At the DFT (r2SCAN) level, monoclinic Ni<sub>8</sub>PtRu<sub>3</sub> in C2/m, monoclinic shows a density of states within about 0.4 eV of the Fermi level of 1.646 states/eV per atom.